Formula	Space group	Theory	Hole effective mass in the ab plane [m0]	mh* (∥ c) [m0]
trigonal La2O2Se	P-3m1, trigonal	r2SCAN	0.88	3.5